First-principles data

When CuZrN$_{2}$ (space group P6$_{3}$/mmc) is calculated with r2SCAN, the ρ$_{calc}$ is 5.49 g cm⁻³ and the DOS at E$_{F}$ is 0.462 per eV per atom.

We ran the Bethe-Salpeter equation (on r2SCAN's bands) on Sr$_{3}$O$_{2}$(CN$_{2}$) (space group P$\bar{3}$m1) and found that its Bethe-Salpeter binding energy E$_{b}$ of the first singlet exciton is 0.739 eV.

When PtBi$_{2}$ (space group P$\bar{3}$m1) is calculated with r2SCAN+rVV10, the formation enthalpy is -0.21 eV atom⁻¹.

We ran r2SCAN on NiAuSn$_{2}$ (space group P6$_{3}$/mmc) and found that its phonon-limited resistivity along the most conductive direction at 300 K is 11.40 μΩ cm, its maximum-to-minimum directional resistivity ratio is 2.78, its phonon contribution to the resistivity at 77 K (Ziman formula, r2SCAN meta-GGA) is 2.86 μΩ cm, its phonon-limited (1/ρ)(dρ/dT) at T = 300 K from r2SCAN is 0.35 % per K, its Drude mean free time of electrons at 300 K from the r2SCAN functional is 12.7 fs and its plasma energy ħω_p (r2SCAN) is 5.16 eV.

When Pr3Pt2 (space group R-3) is calculated with r2SCAN+rVV10, the formation enthalpy is -0.96 eV atom⁻¹.

When K$_{3}$Au$_{3}$Bi$_{2}$ (space group R$\bar{3}$m) is calculated with r2SCAN+rVV10, the m$_{h}$* along the heaviest direction is 0.57 m0, the separation ΔE between the top valence band and the next lower band at the hole band edge is 0.00 eV, the minimum interband spacing to the next-higher band over near-edge electron states is 0.79 eV, the closest approach in energy of the top valence band to the next lower band around the VBM is 0.00 eV, the max(⟨m$_{e}$*⟩, ⟨m$_{h}$*⟩) is 0.50 m0 and the e–h directional contrast is 14.7.

We ran r2SCAN, from the Fermi surface on YPaAl2C3 (space group P2/m) and found that its ⟨ħω_p⟩ is 2.11 eV.

We ran an optimally tuned hybrid (PBE-based) on PbMoO$_{4}$ (space group I4$_{1}$/amd) and found that its tuned fraction of short-range exact exchange is 21.3 % and its Wannier function spread (tuning orbital) is 1.13 Å².

When CoBe (space group Pm-3m) is calculated with PBEsol, the maximum magnetic moment on an individual atom is 0.38 μB, the magnetic polarization J is 0.25 T, the absolute DOS spin polarization at E$_{F}$ is 57 % and the ferromagnetic stabilization energy relative to the lowest competing magnetic order is 8 meV per magnetic atom.

We ran r2SCAN+rVV10 on ScI3Cl6 (space group R-3) and found that its bulk modulus K is 18 GPa.

When TiCu$_{4}$Au (space group F$\bar{4}$3m) is calculated with r2SCAN, the calculated VBM–CBM gap is 0.00 eV.

We ran r2SCAN on Li2ZnGe3 (space group P3m1) and found that its total magnetic moment per atom is 0.00 μ_B/atom.

We ran r2SCAN on RbAsO$_{2}$ (space group Pbcm) and found that its ρ$_{calc}$ is 4.02 g cm⁻³, its energy relative to competing phases is -35 meV per atom and its cohesive energy is 3.97 eV atom⁻¹.

When AuCu3-type YTl3 (space group Pm-3m) is calculated with PBEsol, the mean linear thermal expansion coefficient at 300 K (full QHA, PBEsol) is 23.7 ppm/K, the magnitude ratio of negative to positive mode contributions to the CTE at 300 K (PBEsol) is 0.0 % and the mismatch between the PBEsol mean linear thermal expansion coefficient at 300 K and 21 × 10⁻⁶ K⁻¹ is 0.6 ppm/K.

When ZrIn$_{2}$ (space group I4$_{1}$/amd) is calculated with r2SCAN, from the Fermi surface, the ⟨ħω_p⟩ is 3.46 eV.

When ScGaO$_{3}$ (space group P6$_{3}$/mmc) is calculated with r2SCAN, of the electrons alone, at long wavelengths, the index of refraction is 2.030 and the double refraction is 0.049.